crystal & symmetry & functional & remark & highest optical phonon frequency at Γ [1/cm] \\
\hline
Pt9AlSn2 & P4/mmm & MACE-MPA-0 (machine-learned potential) & without LO-TO splitting & 238 \\
MoRu5CoAl5 & I-4m2 & PET-OMat-S (machine-learned potential) & without LO-TO splitting & 371 \\
LaFe2Pb & P63/mmc & DFT-LDA & without LO-TO splitting & 240 \\
TiMo3Al8 & Pm & PET-MAD-S 1.6 (machine-learned potential) & without LO-TO splitting & 408 \\
PbSi8C & R3m & hybrid DFT (HSE06) & without LO-TO splitting & 754 \\
Fe4Ir & I4/m & PET-OMat-S (machine-learned potential) & without LO-TO splitting & 284 \\
Sc4FeCu3 & Pmmm & MACE-MPA-0 (machine-learned potential) & without LO-TO splitting & 207 \\
YGaH4F2 & I4/mmm & SevenNet-0 (machine-learned potential) & without LO-TO splitting & 2197 \\